Simulation summary

compound  symmetry  case  functional  remark  result
In₂Pt₉Ta  P3̄m1  (0001) face  the study of adsorption in HSE06+D4 (starting from r2SCAN's structures)  -  adsorption energy of H by HSE06+D4 -0.88 eV; adsorption energy of S by HSE06+D4 -1.67 eV; adsorption energy of H less that of S by HSE06+D4 0.79 eV
CsRb2VSe3S  Pnma  (001) surface, slab: large  the study of adsorption in HSE06+D4 (starting from r2SCAN+rVV10's structures)  -  adsorption energy of H by HSE06+D4 -0.13 eV
GeHfSi  Cmcm  (010) face  the study of adsorption in HSE06+D4 (starting from r2SCAN's structures)  -  adsorption energy of H by HSE06+D4 -0.06 eV; adsorption energy of OH by HSE06+D4 -0.21 eV; adsorption energy of H less that of OH by HSE06+D4 0.15 eV
CrFeO₅Sr₂  Pmc2₁  (010) face  the study of adsorption in HSE06+D4 (starting from r2SCAN's structures)  -  adsorption energy of H by HSE06+D4 -1.02 eV
Al₂Ni₃Ti  P3̄m1  (011̄2) face  the study of adsorption in HSE06+D4 (starting from r2SCAN's structures)  -  adsorption energy of H by HSE06+D4 -1.11 eV; adsorption energy of N by HSE06+D4 -2.11 eV; adsorption energy of H less that of N by HSE06+D4 1.01 eV
Ag₅Cu  P4/mmm  (001) face  the study of adsorption in HSE06+D4 (starting from r2SCAN's structures)  on one of two sides that nearly tie  adsorption energy of H by HSE06+D4 0.06 eV; adsorption energy of CO by HSE06+D4 -0.27 eV; adsorption energy of H less that of CO by HSE06+D4 0.34 eV
Cu₄KS₃  P4/mmm  (001) face  the study of adsorption in HSE06+D4 (starting from r2SCAN's structures)  -  adsorption energy of H by HSE06+D4 0.08 eV; adsorption energy of CH3 by HSE06+D4 1.16 eV; adsorption energy of H less that of CH3 by HSE06+D4 -1.08 eV
HfNb₅O₂₄Sc₆  P1̄  (21̄1) face  the study of adsorption in HSE06+D4 (starting from r2SCAN's structures)  -  adsorption energy of H by HSE06+D4 -3.06 eV
TiAl2  I41/amd  (116) surface  the study of adsorption in HSE06+D4 (starting from r2SCAN's structures)  -  adsorption energy of H by HSE06+D4 -0.95 eV; adsorption energy of N by HSE06+D4 -2.24 eV; adsorption energy of H less that of N by HSE06+D4 1.29 eV
ordered Hf₀.₅Ti₀.₅O₂  P2/c  (111) face  the study of adsorption in HSE06+D4 (starting from r2SCAN's structures)  -  adsorption energy of H by HSE06+D4 -0.07 eV
β-OsP₄  P1̄  (111) face  the study of adsorption in HSE06+D4 (starting from r2SCAN's structures)  -  adsorption energy of H by HSE06+D4 -0.89 eV
BNi₂  I4/mcm  (211) face  the study of adsorption in HSE06+D4 (starting from r2SCAN's structures)  -  adsorption energy of H by HSE06+D4 -0.74 eV; adsorption energy of CO by HSE06+D4 -2.06 eV; adsorption energy of H less that of CO by HSE06+D4 1.32 eV
PtIn  C2/m  (100) surface  the study of adsorption in HSE06+D4 (starting from r2SCAN's structures)  -  adsorption energy of H by HSE06+D4 -0.64 eV; adsorption energy of S by HSE06+D4 -0.86 eV; adsorption energy of H less that of S by HSE06+D4 0.22 eV
BCNiSc  P4/nmm  (111) face  the study of adsorption in HSE06+D4 (starting from r2SCAN's structures)  -  adsorption energy of H by HSE06+D4 -0.92 eV; adsorption energy of CO by HSE06+D4 -1.90 eV; adsorption energy of H less that of CO by HSE06+D4 0.98 eV
PbHfO4  P2/c  (010) surface  the study of adsorption in HSE06+D4 (starting from r2SCAN's structures)  -  adsorption energy of H by HSE06+D4 -1.73 eV
Rb2Cu2ZrTe4  C222  (010) surface  the study of adsorption in HSE06+D4 (starting from r2SCAN+rVV10's structures)  at this coverage  adsorption energy of H by HSE06+D4 1.19 eV
As₂BRb₃  Immm  (011) face, slab: large  the study of adsorption in HSE06+D4 (starting from r2SCAN+rVV10's structures)  -  adsorption energy of H by HSE06+D4 1.07 eV
MnTi2O6  P42/mnm  (110) surface  the study of adsorption in HSE06+D4 (starting from r2SCAN's structures)  -  adsorption energy of H by HSE06+D4 -2.80 eV
R-MnO₂  -  (100) face  the study of adsorption in HSE06+D4 (starting from r2SCAN's structures)  -  adsorption energy of H by HSE06+D4 -2.45 eV
Pd₄Sn  I4/m  (121) face  the study of adsorption in HSE06+D4 (starting from r2SCAN's structures)  -  adsorption energy of H by HSE06+D4 -0.78 eV; adsorption energy of S by HSE06+D4 -1.42 eV; adsorption energy of H less that of S by HSE06+D4 0.64 eV
Ge₄IrNi₃  P2₁/m  (012) face  the study of adsorption in HSE06+D4 (starting from r2SCAN's structures)  -  adsorption energy of H by HSE06+D4 -0.48 eV; adsorption energy of S by HSE06+D4 -1.10 eV; adsorption energy of H less that of S by HSE06+D4 0.63 eV
SrZnO2  Pnma  (101) surface  the study of adsorption in HSE06+D4 (starting from r2SCAN's structures)  -  adsorption energy of H by HSE06+D4 0.37 eV
Rh₂Zr  Pnma  (001) face  the study of adsorption in HSE06+D4 (starting from r2SCAN's structures)  -  adsorption energy of H by HSE06+D4 -1.08 eV; adsorption energy of OH by HSE06+D4 -1.13 eV; adsorption energy of H less that of OH by HSE06+D4 0.04 eV
C₄Hf₃Nb  Pm3̄m  (100) face  the study of adsorption in HSE06+D4 (starting from r2SCAN's structures)  on one of two sides that nearly tie  adsorption energy of H by HSE06+D4 -0.44 eV